Simulation summary

F at the Σ11 (113)[1-10] symmetric tilt grain boundary in fcc Ir, substituting for Ir, 2.72 solute atoms per nm²
functional: r2SCAN + Landauer transport
remark: this method missed its lab check on pure metals' clean boundaries
specific resistance added to the clean boundary's: 0.19 fΩ m²
specific resistance: 0.476 fΩ m²
mean electron reflection probability: 49.2 %
Landauer conductance per area: 1.034 ×10¹⁵ S/m²

gas-phase ion-pair formation e⁻ + RhMe(CO)2 → RhMe(CO)⁻ + CO⁺ + e⁻
functional: CCSD(T)//ωB97X-D3(BJ)
remark: not checked against measurements
thermochemical threshold energy at 0 K: 13.99 eV

gas-phase ion-pair formation e⁻ + GeMeCl3 → GeMeCl2⁺ + Cl⁻ + e⁻
functional: r2SCAN-D4//ωB97X-D3(BJ)
remark: not checked against measurements
thermochemical threshold energy at 0 K: 8.12 eV

PCl3 on clean anatase TiO2(101), coverage 0.86 per nm², intact
functional: RPBE-D3//r2SCAN+rVV10
remark: not checked against measurements; at best metastable, as a reacted form is lower in r2SCAN+rVV10
adsorption energy (negative if bound): -0.54 eV

one Ag atom on free-standing graphene with a Stone-Wales defect
functional: RPBE on r2SCAN+rVV10 geometries
remark: the same calculation in r2SCAN+rVV10 missed its lab check; the atom heals the defect
energy relative to the free atom (at the transition state for passing through): 6.07 eV
energy relative to an adatom on the pristine sheet (at the transition state for passing through): 5.82 eV

protolysis reaction TiBr4(g) + (CH3)3CNH2(g) → Ti((CH3)3CNH)Br3(g) + HBr(g)
functional: PBE0-D3(BJ)//ωB97X-D3(BJ)
remark: the same calculation in ωB97M-V missed its lab check on activation energies
activation enthalpy at 298 K (from separated reactants, singlet path): 37.8 kJ/mol

amorphous In-Zn oxide (In:Zn = 1:5), Zn atom (bonded to 4 O at 1.92 to 2.10 Å), defect-free, quenched sample 1
functional: r2SCAN with semicore states
remark: such values missed their lab check; a learned potential made the glass
quadrupole coupling C_Q of ⁶⁷Zn: 19.3 MHz

Al-for-Ni substitution in amorphous Ni50Zr50, mean over sites
functional: DFT-r2SCAN
remark: not checked against measurements; a learned potential made the glass; only 2 sites gave a value; sites were chosen for an easy hop of the host's atom
barrier to hop into a neighbouring Ni vacancy: 0.45 eV

Si-terminated C54 TiSi2(111) slab with Cl substituted at one Si site 3.1 Å below the surface, axes a < b < c
functional: RPBE on rescaled rev-vdW-DF2 geometries
remark: the same calculation in rev-vdW-DF2 missed its lab check on pure metals; the clean surface is partly reconstructed
substitution energy (Cl taken from gaseous HCl minus ½ H2, Si returned to solid Si): 2.64 eV
segregation energy (from the like site 4.4 Å deep, negative if this site is favored): -0.04 eV

gaseous TaO(OMe)2, name: dimethoxooxotantalum
functional: ωB97M-V without VV10//ωB97X-D3(BJ)
dipole moment: 2.87 D

bare α-Al2O3 (0001) substrate, C atom (in C4H10AlO; bonded to 3 H and Al, and to Al of the surface) of reacted AlMe2(OiPr) (split into C4H10AlO (on Al and O) and CH3 (on Al)), coverage 0.73 per nm²
functional: PBEsol ΔSCF on r2SCAN+rVV10 geometries
remark: not checked against measurements; other products may be lower
core-level C 1s binding-energy shift (relative to C bonded to 3 H and Al in gaseous AlMe2(OiPr)): 0.12 eV

SiIOC(CH3)(CHC(CH3)(O))_ad → acac_ad + SiI_ad on CoSi2(111) (Si termination), acac: acetylacetonate
functional: harmonic transition-state theory on r2SCAN+rVV10//rev-vdW-DF2
remark: the same calculation in rev-vdW-DF2 missed its lab check on barriers
log10 of the forward rate constant in s⁻¹ (200 °C): -2.5
log10 of the forward rate constant in s⁻¹ (300 °C): 0.3
log10 of the forward rate constant in s⁻¹ (400 °C): 2.2
log10 of the backward rate constant in s⁻¹ (300 °C, per site at unit coverages): 1.0